Computed values

1. rhombohedral Bi in R-3m, (0001) surface, 7.8 Å film: r2SCAN+D4 density of states within about 0.2 eV of the Fermi level 0.146 states/eV per atom
2. anti-NiAs-type NbN, neutral vacant Nb site (Va_Nb), N-rich limit, 36-atom supercell: MACE-MPA-0 (machine-learned potential) defect formation energy -0.85 eV
3. TaRu2Al in P4/mmm, Ge substituting for Al, 25% Ge: r2SCAN meta-GGA (remark: doubtful) density of states within about 0.4 eV of the Fermi level 0.401 states/eV per atom
4. MgPb in Pmma: PBE+D3(BJ) computed band gap 0.00 eV
5. CrOCl in Pmmn, sheet, thickness of 3 layers: r2SCAN meta-GGA computed band gap 1.48 eV; vs experimental value: bulk CrOCl (Pmmn): band gap 3.2 eV
6. ZrTi in C2/m: MACE-MPA-0 (machine-learned potential) energy of formation 0.05 eV/atom
7. Cu3Zn in R-3m, (11-20)-oriented surface, 7.6 Å thick layer: MACE-MPA-0 (machine-learned potential) surface energy 1.28 J/m2
8. ScBAs2 in Cm, neutral vacant As site (Va_As) (site 3 of 6), 36-atom supercell, referenced to the pure elements: r2SCAN meta-GGA (remark: doubtful: it includes the strain energy of another functional's geometry) defect formation energy 4.01 eV
9. NbMoSe4 in P-6m2, neutral Mo-on-Se antisite defect (Mo_Se) (next to 3 Mo), periodic cell with 24 atoms: DFT-LDA density of states within about 0.4 eV of the Fermi level 0.575 states/eV per atom
10. In2AlGaSn8P4 in P-6m2: DFT (PBEsol) density 6.211 g/cm³, mean distance to the nearest neighbour 2.803 Å, lattice constant a 3.810 Å, lattice constant c 29.78 Å, mean distance from Al to its 6 nearest neighbours 2.901 Å, mean distance from Ga to its 6 nearest neighbours 2.883 Å
11. LaB6 in Pm-3m, neutral B interstitial, 28-atom cell: r2SCAN meta-GGA density of states within about 0.4 eV of the Fermi level 0.129 states/eV per atom
12. layered hexagonal AlN, (10-10)-oriented surface, 14.3 Å thick layer: MACE-MPA-0 (machine-learned potential) surface energy 1.71 J/m2
13. InGaS3 in Cc, (0 1 0)-oriented surface, 10.0 Å thick layer: DFT (PBEsol) mean distance to the nearest neighbour 2.286 Å, distance between the film's outermost nuclei 8.749 Å, shortest distance between two atoms 2.115 Å
14. Li2TaNbO6 in Amm2, (010) surface, 13.1 Å film: DFT (PBEsol) surface energy 0.19 J/m2
15. InBi in P63/mmc, (11-20)-oriented surface, 6.5 Å thick layer: DFT (PBE) work function 4.38 eV
16. Fe2SeTe in P-6m2: PET-OMat-S (machine-learned potential) lowest optical phonon at the zone centre (negative if imaginary) 83.18 cm⁻¹
17. In3PAsSb in P3m1, (11-20) surface, 8.7 Å film: DFT (PBE) computed band gap 1.04 eV
18. FeCo2Ni in P4/mmm, (1 1 0)-oriented surface, 3.5 Å thick layer: vdW-DF-cx density of states within about 0.2 eV of the Fermi level 1.367 states/eV per atom, spin polarisation near the Fermi level -70.37 %, largest spin moment on one atom 2.882 μB
19. In2Ga3AlN6 in P3m1, Ge substituting for N (Ge_N) (site 5 of 6), 16.7% Ge substitution: DFT (PBEsol) computed gap between filled and empty levels 0.000 eV
20. TiMo in Cmmm, neutral vacant Ti site (Va_Ti), Ti-rich limit, 32-atom supercell: r2SCAN meta-GGA defect formation energy 2.78 eV
21. Li3GaAl2O6 in C2/m: DFT-LDA (remark: doubtful: it includes the strain energy of another functional's geometry) energy of formation -2.86 eV/atom
22. TiVP4O14 in P1: r2SCAN meta-GGA largest spin moment on one atom 0.820 μB
23. Ba3SrS6 in Imm2: r2SCAN meta-GGA mean electron mass 0.66 m_e
24. InAlSbBi in R3m, (11-20)-oriented surface, 9.2 Å thick layer: PBE+D3(BJ) electron affinity 3.62 eV